Computed values

Hg3MgS4 [Amm2]
functional: DFT (PBEsol)
arithmetic mean of the Voigt and Reuss shear moduli: 15.96 GPa
Hill-averaged Young's modulus: 43.93 GPa
Poisson's ratio from the Hill-averaged bulk and shear moduli: 0.377
polycrystalline longitudinal elastic wave velocity v_l: 3.567 km s⁻¹
speed of sound (shear waves, polycrystal): 1.588 km s⁻¹
Debye temperature Θ_D from the average sound velocity: 183.1 K

Ga5Al2Sb7 [I-4m2, No. 119]
functional: PET-MAD-S 1.6+D3(BJ) (machine-learned potential)
arithmetic mean of the Voigt and Reuss shear moduli: 28.12 GPa
Hill-averaged Young's modulus: 71.44 GPa
stiffness matrix element C11: 95.35 GPa
stiffness matrix element C12: 20.69 GPa
stiffness matrix element C13: 39.49 GPa
stiffness matrix element C33: 76.65 GPa

In2GaAl2P5 [I-4m2, No. 119]
functional: MACE-MPA-0 (machine-learned potential)
arithmetic mean of the Voigt and Reuss shear moduli: 38.68 GPa
Hill-averaged Young's modulus: 100.5 GPa
stiffness matrix element C11: 144.1 GPa
stiffness matrix element C12: 41.09 GPa
stiffness matrix element C13: 66.30 GPa
stiffness matrix element C33: 112.4 GPa

AuPdNiGa [Pmmm]
functional: MACE-MPA-0 (machine-learned potential)
arithmetic mean of the Voigt and Reuss shear moduli: 51.91 GPa
Hill-averaged Young's modulus: 139.1 GPa
Poisson's ratio from the Hill-averaged bulk and shear moduli: 0.340
polycrystalline longitudinal elastic wave velocity v_l: 4.172 km s⁻¹
speed of sound (shear waves, polycrystal): 2.054 km s⁻¹
Debye temperature Θ_D from the average sound velocity: 281.1 K

Fe2AgMg3 [P4/mmm]
functional: MACE-MPA-0 (machine-learned potential)
arithmetic mean of the Voigt and Reuss shear moduli: 35.87 GPa
Hill-averaged Young's modulus: 92.45 GPa
stiffness matrix element C11: 143.0 GPa
stiffness matrix element C12: 29.40 GPa
stiffness matrix element C13: 56.67 GPa
stiffness matrix element C33: 90.18 GPa

Fe5Co2Pd [R3m]
functional: EAM (force field)
arithmetic mean of the Voigt and Reuss shear moduli: 69.64 GPa
Hill-averaged Young's modulus: 185.9 GPa
stiffness matrix element C11: 313.0 GPa
stiffness matrix element C12: 136.9 GPa
stiffness matrix element C13: 111.8 GPa
stiffness matrix element C33: 342.0 GPa

CsAg2OCl [P4/mmm, No. 123]
functional: MACE-MPA-0 (machine-learned potential)
remark: doubtful: it relaxed to a cell whose proportions differ from the given one's by over 8%
arithmetic mean of the Voigt and Reuss shear moduli: 8.26 GPa
Hill-averaged Young's modulus: 21.83 GPa
largest normal-mode wavenumber at the simulation cell's Brillouin-zone center: 317.3 cm⁻¹
Poisson's ratio from the Hill-averaged bulk and shear moduli: 0.321

chalcopyrite CuInTe2
functional: PET-OMAD-S+D3(BJ) (machine-learned potential)
arithmetic mean of the Voigt and Reuss shear moduli: 17.76 GPa
Hill-averaged Young's modulus: 48.08 GPa
stiffness matrix element C11: 68.05 GPa
stiffness matrix element C12: 47.93 GPa
stiffness matrix element C13: 47.85 GPa
stiffness matrix element C33: 68.22 GPa
experimental value: Young's modulus = 64 GPa (chalcopyrite, ultrasound)

LuRu2BP [Cmcm]
functional: MACE-MPA-0 (machine-learned potential)
arithmetic mean of the Voigt and Reuss shear moduli: 51.70 GPa
Hill-averaged Young's modulus: 141.8 GPa
Poisson's ratio from the Hill-averaged bulk and shear moduli: 0.372
polycrystalline longitudinal elastic wave velocity v_l: 5.191 km s⁻¹
speed of sound (shear waves, polycrystal): 2.345 km s⁻¹
Debye temperature Θ_D from the average sound velocity: 320.7 K

KCN [Pmmn]
functional: r2SCAN meta-GGA
arithmetic mean of the Voigt and Reuss shear moduli: 6.22 GPa
Hill-averaged Young's modulus: 16.69 GPa
Poisson's ratio from the Hill-averaged bulk and shear moduli: 0.341
polycrystalline longitudinal elastic wave velocity v_l: 4.020 km s⁻¹
speed of sound (shear waves, polycrystal): 1.974 km s⁻¹

Mn2CoPb [F-43m, No. 216], lattice parameters set to Mn2CoGe values
functional: PET-OMat-S (machine-learned potential)
arithmetic mean of the Voigt and Reuss shear moduli: 102.5 GPa
Hill-averaged Young's modulus: 284.6 GPa
stiffness matrix element C11: 486.9 GPa
stiffness matrix element C12: 392.4 GPa
stiffness matrix element C44: 171.1 GPa
Poisson's ratio from the Hill-averaged bulk and shear moduli: 0.388

UPd2Sn3 [P6/mmm, No. 191]
functional: PET-OMat-S (machine-learned potential)
remark: not the ground state
arithmetic mean of the Voigt and Reuss shear moduli: 21.74 GPa
Hill-averaged Young's modulus: 59.88 GPa
stiffness matrix element C11: 107.1 GPa
stiffness matrix element C12: 62.97 GPa
stiffness matrix element C13: 62.10 GPa
stiffness matrix element C33: 148.5 GPa

AgInPb5 [P4/mmm, No. 123]
functional: PET-MAD-S 1.6 (machine-learned potential)
arithmetic mean of the Voigt and Reuss shear moduli: 8.97 GPa
Hill-averaged Young's modulus: 25.15 GPa
stiffness matrix element C11: 52.98 GPa
stiffness matrix element C12: 42.30 GPa
stiffness matrix element C13: 37.22 GPa
stiffness matrix element C33: 46.11 GPa

Ag2HgSnSe3Te [Cm, No. 8]
functional: N12
arithmetic mean of the Voigt and Reuss shear moduli: 14.10 GPa
Hill-averaged Young's modulus: 38.20 GPa
Poisson's ratio from the Hill-averaged bulk and shear moduli: 0.355
polycrystalline longitudinal elastic wave velocity v_l: 3.134 km s⁻¹
speed of sound (shear waves, polycrystal): 1.486 km s⁻¹
Debye temperature Θ_D from the average sound velocity: 161.6 K

Ca2SrUO6 [R-3, No. 148]
functional: MACE-MPA-0 (machine-learned potential)
arithmetic mean of the Voigt and Reuss shear moduli: 43.27 GPa
Hill-averaged Young's modulus: 111.9 GPa
stiffness matrix element C11: 159.0 GPa
stiffness matrix element C12: 71.81 GPa
stiffness matrix element C13: 51.56 GPa
stiffness matrix element C33: 145.3 GPa

Fr2PdH4 [I4/mmm, No. 139]
functional: DFT (PBEsol)
arithmetic mean of the Voigt and Reuss shear moduli: 4.77 GPa
Hill-averaged Young's modulus: 12.70 GPa
stiffness matrix element C11: 15.38 GPa
stiffness matrix element C12: 10.17 GPa
stiffness matrix element C13: 9.79 GPa

Cr2AsTe6 [P-31m, No. 162]
functional: SevenNet-l3i5 (machine-learned potential)
remark: doubtful: it relaxed to a cell whose proportions differ from the given one's by over 8%
arithmetic mean of the Voigt and Reuss shear moduli: 7.30 GPa
Hill-averaged Young's modulus: 19.45 GPa
stiffness matrix element C11: 47.25 GPa
stiffness matrix element C12: 16.37 GPa
stiffness matrix element C13: 15.43 GPa
stiffness matrix element C33: 15.94 GPa

Pt5Cu2Al7 [Cmmm, No. 65]
functional: PET-OMat-S (machine-learned potential)
arithmetic mean of the Voigt and Reuss shear moduli: 43.91 GPa
Hill-averaged Young's modulus: 120.7 GPa
Poisson's ratio from the Hill-averaged bulk and shear moduli: 0.374
polycrystalline longitudinal elastic wave velocity v_l: 4.524 km s⁻¹
speed of sound (shear waves, polycrystal): 2.028 km s⁻¹
Debye temperature Θ_D from the average sound velocity: 280.3 K

Nb5WCo4 [P4/mmm, No. 123]
functional: PET-OMat-S (machine-learned potential)
remark: doubtful: it relaxed to a cell whose proportions differ from the given one's by over 8%
arithmetic mean of the Voigt and Reuss shear moduli: 51.99 GPa
Hill-averaged Young's modulus: 142.0 GPa
stiffness matrix element C11: 254.9 GPa
stiffness matrix element C12: 149.1 GPa
stiffness matrix element C13: 148.2 GPa
stiffness matrix element C33: 199.0 GPa

HfV3Cd2C2 [P3m1, No. 156]
functional: PET-OMat-S (machine-learned potential)
arithmetic mean of the Voigt and Reuss shear moduli: 63.98 GPa
Hill-averaged Young's modulus: 162.9 GPa
stiffness matrix element C11: 215.9 GPa
stiffness matrix element C12: 63.01 GPa
stiffness matrix element C13: 78.66 GPa
stiffness matrix element C33: 202.8 GPa

HfPtO4 [I4_1md, No. 109]
functional: MACE-MPA-0 (machine-learned potential)
arithmetic mean of the Voigt and Reuss shear moduli: 64.88 GPa
Hill-averaged Young's modulus: 175.8 GPa
stiffness matrix element C11: 368.0 GPa
stiffness matrix element C12: 45.66 GPa
stiffness matrix element C13: 165.4 GPa
stiffness matrix element C33: 352.4 GPa

CsNa2Cl3 [P-3m1, No. 164]
functional: PET-OMAD-S (machine-learned potential)
arithmetic mean of the Voigt and Reuss shear moduli: 11.13 GPa
Hill-averaged Young's modulus: 28.29 GPa
stiffness matrix element C11: 31.48 GPa
stiffness matrix element C12: 12.60 GPa
stiffness matrix element C13: 15.17 GPa
stiffness matrix element C33: 37.52 GPa

CdPbAs2 [I-42d, No. 122]
functional: r2SCAN meta-GGA
arithmetic mean of the Voigt and Reuss shear moduli: 20.91 GPa
Hill-averaged Young's modulus: 54.90 GPa
stiffness matrix element C11: 65.75 GPa
stiffness matrix element C12: 40.53 GPa
stiffness matrix element C13: 40.08 GPa
stiffness matrix element C33: 66.72 GPa

Ta3FePd [Cmme, No. 67]
functional: MACE-MPA-0 (machine-learned potential)
arithmetic mean of the Voigt and Reuss shear moduli: 63.73 GPa
Hill-averaged Young's modulus: 173.4 GPa
Poisson's ratio from the Hill-averaged bulk and shear moduli: 0.360
polycrystalline longitudinal elastic wave velocity v_l: 4.491 km s⁻¹
speed of sound (shear waves, polycrystal): 2.100 km s⁻¹
Debye temperature Θ_D from the average sound velocity: 278.2 K